Simulation summary

* rutile TiO2 (P42/mnm): PBEsol (remark: doubtful) conduction-band effective mass 0.83 m_0; vs experiment: TiO2 (anatase, I41/amd): electron mass = 1 m_e (smallest effective mass, slightly oxygen-deficient)
* Cu$_2$ScAlO$_4$ (C2/m, No. 12), uniaxial [010] strain of -1%: PBE conduction-band effective mass 0.65 m_0
* Sn3GeO8 (C2/m), +4.5% biaxial strain in the (010) plane, other dimensions held: PBEsol (remark: doubtful: the gap is so narrow that the bands may be inverted) conduction-band effective mass 0.14 m_0
* ordered AlP$_{0.25}$As$_{0.75}$ (Cm, No. 8), (001)-plane biaxial strain: -2.25%: PBEsol+D3(BJ) conduction-band effective mass 0.33 m_0